## Heusler Co2FeGa, (111) surface plane
r2SCAN results
surface formation energy: 2.56 J/m^2

## LaSbSiO6 (P-31c)
r2SCAN results
K0: 165 GPa

## Ba4Pt3Ge12Si4P4 (P-43n)
HSE06 results
calculated smallest valence-to-conduction band separation at the same k-point: 0.71 eV

## V2Mo (P-3m1)
r2SCAN results
average volume per atom: 14.0 Å^3/atom